Simulation summary

* Mg5ZnO6 (space group C2/m), -3.6% uniaxial strain along [100]: rigid-ion Morse (force field) strain energy E_s 10.91 meV per atom, uniaxial normal stress (compression negative) -10.84 GPa
* tetrataenite (NiFe), +1.5% uniaxial strain along [100]: SevenNet-0 (machine-learned potential) strain energy E_s 1.369 meV per atom, uniaxial normal stress (compression negative) 2.512 GPa
* ordered Sn0.3Ge0.4Si0.3 (space group R3m), +5.4% shear strain between [1-100] and [0001]: GFN1-xTB (tight binding) strain energy E_s 5.010 meV per atom, shear stress τ 1.133 GPa
* wurtzite GaN (space group P63mc), -3% biaxial strain in the (11-20) plane: Stillinger-Weber (force field) strain energy E_s 25.38 meV per atom, mean in-plane stress (negative in compression) -12.00 GPa
* MnSnO3 (space group R3c), -1.5% biaxial strain in the (0001) plane: rigid-ion Morse (force field) strain energy E_s 4.868 meV per atom, mean in-plane stress (negative in compression) -4.463 GPa
* GeBi2S2Te2, 2D sheet, +3.2% uniaxial strain in its plane, at right angles to a shortest lattice vector, other dimensions held: PET-OMat-S (machine-learned potential) strain energy E_s 3.423 meV per atom, uniaxial stress (tension positive) 1.547 N/m
* trigonal Te (space group P3121), +2% biaxial strain in the (0001) plane: PBE+D3(BJ) strain energy E_s 3.290 meV per atom, mean in-plane stress (negative in compression) 0.794 GPa
* ordered MgGe0.5Si0.5O3 (space group Cc), +2.4% biaxial strain in the (010) plane: DFT-PBEsol strain energy E_s 8.173 meV per atom, mean in-plane stress (negative in compression) 5.242 GPa
* SnSi3CGe3 (space group Cm), -1.5% biaxial strain in the (001) plane: DFT-PBEsol strain energy E_s 5.103 meV per atom, mean in-plane stress (negative in compression) -2.696 GPa
* Ti2Mo9Cu (space group C2/m), +2.25% shear strain between [100] and [001]: EAM (force field) strain energy E_s 2.559 meV per atom, shear stress τ 2.311 GPa
* zinc-blende InBi, -2.4% biaxial strain in the (110) plane: AM05 strain energy E_s 7.843 meV per atom, mean in-plane stress (negative in compression) -1.413 GPa
* Fe7Co5Ni2 (space group Cmmm), +4.5% shear strain between [100] and [001]: PET-OMat-S (machine-learned potential) strain energy E_s 8.165 meV per atom, shear stress τ 5.088 GPa